Crystal & Space group & System & Theory & Remark & Result & lab value \\
\hline
lone Ru adatom on the Bi-alloyed Ta(110) surface, with Bi in 25% of top-layer sites & - & - & RPBE & the same calculation in r2SCAN+rVV10 missed its lab check on metal adatoms; the adatom is metastable, as it's lower once it enters or rearranges the surface; probably depends on the cell's size; the added element's arrangement is assumed & adsorption energy referenced to the isolated gas-phase atom (negative if bound) -5.913 eV & - \\
loss of a C atom from CH$_{3}$C(C)O* to the Rh(111) surface, leaving CH$_{3}$CO* + C* & - & - & RPBE//rev-vdW-DF2 & - & reaction barrier measured from the adsorbed reactant 0.64 eV & - \\
2H-MoSe$_{2}$ & P6$_{3}$/mmc, hexagonal & phosphorus atom occupying a selenium lattice site ($\mathrm{P_{Se}}$) & hybrid DFT (HSE06) & not checked against measurements & upper limit of the stable charge-state range 0.00 e; minimum stable charge q$_{min}$ -1 e & - \\
amorphous Ga-Zn-O with Ga:Zn = 1:2 & - & Zn atom (with a share of the trapped electrons; neighbours O at 1.96, 2.07 and 2.13 Å; nearest metal Zn at 2.36 Å; 4.11 Å from the defect) at interstitial H (charge -1; as a hydroxyl; nearest metals Zn at 2.4 Å, Ga at 2.4 Å, Zn at 2.4 Å, Zn at 2.7 Å and Zn at 2.7 Å) & HSE06 ΔSCF on r2SCAN geometries & not checked against measurements; a learned potential made the glass; metals trap two of the electrons, and in HSE06 such forms are almost never as stable as charge +1; without the cell's charged background, about 0.2 eV higher per unit of positive charge & zinc 2p core-level binding energy minus its mean value in the film without defects -0.24 eV & - \\
Si(001)-(2×1):H at an in-plane strain of −1.5% & - & reaction PH3(g) + H* → PH2* + H2(g) (exchange with a surface group; the two bonds swap partners) at a surface Si atom, 2.29 nm² surface cell & transition-state theory on RPBE//r2SCAN+rVV10 & not checked against measurements & log10 of the reaction rate per free site in s⁻¹ from the gas at 1 Torr and 400 °C -14.5; log10 of the reaction rate per free site in s⁻¹ from the gas at 1 Torr and 600 °C -10.4; log10 of the reaction rate per free site in s⁻¹ from the gas at 1 Torr and 800 °C -7.8; log10 of the reaction rate per free site in s⁻¹ from the gas at 1 Torr and 1000 °C -6.0 & - \\
H-covered GaN(0001)-2×2 with N adatoms & - & reaction Mg(C5H5)2(g) + H* → MgC5H5* + C5H6(g) (exchange with a surface group; the molecule's C atom bonds to the surface group's H atom, and the rest of the molecule stays on the surface) at a surface N adatom, 1.05 nm² cell & RPBE//r2SCAN+rVV10 & not checked against measurements; the saddle covers only part of the step & transition-state energy relative to the adsorbed state 1.30 eV; relative energy of the transition state (zero = separated reactants) 1.94 eV; reverse barrier (from the adsorbed state) 0.51 eV; overall energy barrier including desorption (largest rise from any state to a later one) 1.94 eV & - \\
additional indium atom in an amorphous SiBCN matrix containing 8% hydrogen & - & +1 charge state, average over supercells & PBEsol on r2SCAN geometries & not checked against measurements; the glass is a bond-switching model; the guest binds to a flaw of the glass in some cells & E$_{m}$ (10 Å, from lowest-energy site) 1.54 eV & - \\
isolated neutral Na–Rb diatomic system & - & state: lowest found, energy reference: free atoms & scalar-relativistic ωB97M-V & not checked against measurements & interatomic potential energy U(r) at r = 1.1 Å 56.54 eV; interatomic potential energy U(r) at r = 1.2 Å 40.21 eV; interatomic potential energy U(r) at r = 1.3 Å 28.54 eV; interatomic potential energy U(r) at r = 1.4 Å 20.14 eV; interatomic potential energy U(r) at r = 1.5 Å 14.16 eV; interatomic potential energy U(r) at r = 1.6 Å 9.947 eV & - \\
the reaction TiF4* + AlH2* → AlH2F* + TiF3* on Al-terminated γ-TiAl(110) & - & - & RPBE//rev-vdW-DF2 & this method puts whole depositions too far uphill; a bond is so stretched that an adsorbate may be little more than its pieces; may include the slab's own magnetism & reaction energy with each species adsorbed separately 0.32 eV & - \\
EtI adsorbed on bare β-Mo2N(001) & - & molecular adsorbate, areal density 0.69 nm⁻² & rev-vdW-DF2 & the surface is metastable, as it has a lower form; at best metastable, as a reacted form is lower in r2SCAN+rVV10 & minimum I-Mo distance between adsorbate I and surface Mo 2.87 Å & - \\
ZnO & P63mc & wurtzite structure, in shear on (11-20) along [0001], other stresses relaxed & DFT (r2SCAN) & - & deformation energy (1.4% strain in shear) 0.3 meV per atom; deformation energy (3.5% strain in shear) 1.8 meV per atom; deformation energy (7% strain in shear) 7.0 meV per atom; deformation energy (10.5% strain in shear) 15.6 meV per atom; deformation energy (14% strain in shear) 27.7 meV per atom; deformation energy (17.5% strain in shear) 43.2 meV per atom & - \\
amorphous oxide with a metal composition of In:Ga:Zn = 1:1:2 & - & O atom (bonded to 3 In and 1 Zn at 2.05 to 2.49 Å), pristine, quenched model 5 & HSE06 on r2SCAN geometries & such values missed their lab check; a learned potential made the glass & oxygen-17 quadrupolar coupling C_Q 3.74 MHz & - \\
Ru$_{2}$Si & Pnma, orthorhombic & missing silicon atom ($\mathrm{V_{Si}}$) & RPBE & the same calculation in r2SCAN missed its lab check on diffusion in compounds; its lowest form is Ru vacancy plus Ru on Si's site & activation energy for migration along [100] 2.59 eV; Q$_{a}$ (E$_{f}$ + E$_{m}$), stoichiometric crystal at 300 °C 4.71 eV; energy of the saddle point for a-axis diffusion above the unreconstructed defect configuration 2.11 eV; b-axis migration barrier 1.88 eV; b-axis diffusion activation energy, E$_{f}$ + E$_{m}$, stoichiometric crystal at 300 °C 4.00 eV; E$_{m}$ (∥ b) from the lowest metastable minimum on the path 1.53 eV & - \\
dissociative attachment process e + C$_{2}$F$_{5}$CH$_{2}$OH → F + CF$_{3}$CFCH$_{2}$OH⁻ in the gas phase & - & parent molecule: 2,2,3,3,3-pentafluoro-1-propanol & B2GP-PLYP-D3(BJ)//ωB97X-D3(BJ) & not checked against measurements & 0 K thermochemical threshold energy 3.14 eV & - \\
CH$_{2}$CHCCH on Al/Rh-terminated RhAl(110) & - & - & rev-vdW-DF2 & - & nearest surface Rh distance from adsorbate C 2.08 Å; nearest surface Al distance from adsorbate C 2.23 Å; d$_{max}$(C-H) within the adsorbate 1.10 Å; longest C-C bond length in the adsorbate 1.48 Å & - \\
TlTe & I4/mcm, tetragonal & r²SCAN geometry & PBEsol + Boltzmann transport with a constant mean free path & the same calculation in r2SCAN missed its lab check; without dispersion, so weakly bound layers or chains may lie too far apart; a component's sign depends on the scattering that is assumed; so anisotropic that a polycrystal's value can lie far from the mean & normal Hall coefficient at 295 K (low field along a, negative for n-type conduction) 14.7 ×10⁻¹⁰ m³/C; ordinary Hall coefficient R$_{0}$ in the low-field limit (T = 295 K, H ∥ c, negative for electrons) 0.674 ×10⁻¹⁰ m³/C; directional mean of the ordinary Hall coefficient for ω$_{cτ}$ ≪ 1 at 295 K (R$_{H}$ < 0 for electrons) 10.0 ×10⁻¹⁰ m³/C & - \\
TiN (221) & Fm$\bar{3}$m, cubic & unreconstructed, vicinal to N-terminated (111), most stable step-edge termination (PBEsol, mid-range chemical potentials), lowest-coordinated atom 3-fold N, deficit of 0.67 N atoms per period relative to bulk plus terraces & DFT (PBEsol) & not checked against measurements & electron work function 4.88 eV & TiN (Fm-3m): work function = 3.74 eV \\
low-density a-InGaZnO$_{4}$ (ρ = 4.75 g/cm³) & - & In atom (bonded to 5 O; 3.67 Å from the defect) at an O vacancy holding one H (charge +1; as H on metal; the missing O was bonded to 2 Ga and 1 Zn; nearest metals Zn at 2.0 Å, Ga at 2.5 Å, Ga at 3.3 Å, In at 3.6 Å and In at 3.7 Å) & LAK on r2SCAN geometries & such values missed their lab check, which had only other elements; a learned potential made the glass; includes a lasting rearrangement of the glass & ¹¹⁵In NQCC (C_Q) 304 MHz & - \\
($\bar{1}$11) surface of monoclinic ZrO$_{2}$, bare at first, after ligand exchange of 0.8 O per nm² at a ratio of 2 F per O & - & reaction O(surface) + F2(g) → 2 F(surface) + 1/2 O2(g), 1.33 nm² surface cell & RPBE//r2SCAN+rVV10 & not checked against measurements & average ΔE of reaction over the coverage range from zero to the present coverage -4.92 eV & - \\
InAl7N8 & Cm & W on In's site, an ordered alloy & hybrid DFT (HSE06) & - & nearest-neighbor W-N distance (charge state +3) 1.86 Å; off-center distance of the W dopant, charge state +3 0.04 Å; nearest-neighbor W-N distance (charge state +2) 1.90 Å; off-center distance of the W dopant, charge state +2 0.06 Å; nearest-neighbor W-N distance (charge state +1) 1.96 Å; off-center distance of the W dopant, charge state +1 0.14 Å & - \\
Gd-substituted wurtzite Al$_{0.75}$Sc$_{0.25}$N (4.17% cation-site substitution) & - & σ = 0, monodomain, single SQS configuration, Al$_{34}$Sc$_{12}$Gd$_{2}$N$_{48}$ & DFT (LDA) & the same calculation in r2SCAN+rVV10 missed its lab check & piezo coefficient d33 19.5 pm/V; piezo coefficient d31 -7.4 pm/V; piezo coefficient d15 -3.4 pm/V; d33,f piezo coefficient of a clamped thin film (c-axis direction) 10.77 pm/V & - \\
EtSH adsorbed on fluorinated β-Ga2O3(010), with 2.9 terminal F and 8.7 bridging F per nm² & - & coverage 0.73 per nm², intact & r2SCAN+rVV10 & the surface is metastable, as it has a lower form; a bond of the surface opens & slab deformation energy 0.81 eV; energy cost of distorting the adsorbate from its free geometry to its adsorbed geometry 0.04 eV; adsorbate-surface interaction energy relative to the deformed fragments -2.56 eV; dispersion component of the adsorption energy from the nonlocal correlation functional -0.28 eV & - \\
Tl-substituted In$_{2}$O$_{3}$ (Ia-3, 3.12% of In atoms replaced, dopant density 9.5×10²⁰ cm⁻³) & - & periodic neutral impurity centers of point group 2, first coordination shell of 6 O, pristine r2SCAN lattice vectors, non-SOC calculation & TASK on r2SCAN geometries & not checked against measurements; another form is close in energy, and other methods may prefer it & electron–dopant coupling strength (RMS matrix element × cell volume, Δk = 0.62 Å⁻¹, 1.21 eV from the CB edge) 160 eV Å³ & - \\
Mo3Si & Pm-3n & (211) surface, outer planes as cut: Mo2/Mo2Si2/Mo2/Mo2 at depths of 0.0/0.5/1.0/2.0 Å & r2SCAN+rVV10//rev-vdW-DF2 & not checked against measurements & electron work function 4.33 eV & - \\
bare Cu(111) & - & reaction Ru(tmm)(CO)3 → Ru(tmm)(CO)2* + CO* (Ru(tmm)(CO)3 = tricarbonyl(trimethylenemethane)ruthenium) at a full inhibitor layer of butanethiol (bound by BuSH → C4H9S* + ½ H2; 6.1 per nm²), 1.48 nm² cell & r2SCAN+rVV10 & not checked against measurements; a structure isn't fully relaxed; a surface atom is drawn up, over an unknown barrier; from a constrained structure, not a true saddle; the inhibitors move aside, over an unknown barrier & ΔE$_{TS}$ (vs. separated reactants) 4.01 eV; ΔE‡ (from the adsorbed state) 4.33 eV; transition-state energy difference between the inhibited and uninhibited surfaces (inhibited − uninhibited, each at its best site) 4.77 eV & - \\
iPrOH adsorbed on hydroxylated α-Al2O3(0001), with 15.3 bridging OH per nm² & - & molecular adsorbate, areal density 0.73 nm⁻² & HSE06-D3//r2SCAN+rVV10 & not checked against measurements & adsorption energy (negative if bound) -0.83 eV & - \\
Mg+Ti co-substituted rocksalt AlN (cation-site fractions: 12.5% Mg, 12.5% Ti) & - & zero pressure, one Al$_{36}$Mg$_{6}$Ti$_{6}$N$_{48}$ SQS & DFT (LDA) & the same calculation in r2SCAN+rVV10 missed its lab check & total energy difference with respect to the wurtzite phase 33.0 meV per formula unit & - \\
H interstitial in amorphous In-Sn-Zn-O (In:Sn:Zn = 3:1:2) & - & 145-atom supercell, sample 4, E$_{F}$ at the CBM, referenced to ½H$_{2}$ & DD-PBE0 & a learned potential made the glass; not checked against measurements & defect formation energy at the lowest-energy site, q = +1 -0.87 eV; formation energy of the charge -1 defect at its most stable site, with only hydrides counted in the -1 state 0.80 eV; defect formation energy at the lowest-energy site (q = -1, OH beside two trapped electrons) -0.37 eV & - \\
IrAl & Pm-3m & free-standing 3.03 nm thick (111) film, 35 atomic layers, both faces Al-terminated & DFT (r2SCAN) & - & relaxed interlayer distance between layers 1 and 2 from the top 0.873 Å; relaxed interlayer distance between layers 2 and 3 from the top 0.577 Å; relaxed interlayer distance between layers 3 and 4 from the top 1.161 Å & - \\
hydroxyl-covered monoclinic HfO$_{2}$($\bar{1}$11) with OH densities of 2.3 nm⁻² (terminal) and 2.3 nm⁻² (bridging) & - & C atom (in C6H17HfN2O; bonded to 3 H and C; one of 2 alike) of the adsorbed product of the step O-Hf(NEtMe)3* + H2O → O-Hf(NEtMe)2(OH)* + HNEtMe (earlier: Hf(NEtMe)4 binds at O-H and loses NEtMe as HNEtMe), θ = 0.76 nm⁻² & HSE06 ΔSCF on r2SCAN+rVV10 geometries & not checked against measurements; the product may have lower forms & C 1s BE shift referenced to C attached to 3 H and one C in TEMAHf vapor -0.08 eV & - \\
zinc blende Al0.83Sc0.17N with compensating vacancies on 4.17% of the cation sites and compensating vacancies on 4.17% of the N sites & - & stress-free, one quasi-random Al38Sc8N46 cell & r2SCAN+rVV10 & - & effective coordination number of aluminum 3.9; mean Al bond length 1.887 Å; effective coordination number of scandium 3.8; mean Sc bond length 2.078 Å; effective coordination number of nitrogen 3.7; mean N bond length 1.905 Å & - \\
methyl-functionalized amorphous SiO$_{2}$ (model of SiOCH) with 2.8 Si-CH$_{3}$/nm² and 1.4 OH/nm² & - & tetrakis(dimethylamido)hafnium adsorbed on a full inhibitor layer of bis(dimethylamino)dimethylsilane (bound by SiMe2(NMe2)2 + H* → SiC4H12N* + C2H7N; 0.7 per nm²), A = 1.45 nm², P = 10 Pa & transition-state theory on r2SCAN+rVV10 & not checked against measurements; one patch of a glass that a learned potential made; the slab may have a lower form; with estimated vibrations & log10 of the equilibrium site occupancy (fraction of sites) by the intact molecule at 250 °C, neglecting reactions -8.2 & - \\